DFT results

Calculations on Ba₃SiBr₂ (Immm) with r²SCAN yield a volume of 39 Å³/atom.
Calculations on TaWTiS₆ (Cm) with PET-MAD-S 1.6 (machine-learned potential) (remark: doubtful: it includes the strain energy of another functional's geometry) yield a formation energy of -1.2 eV/atom.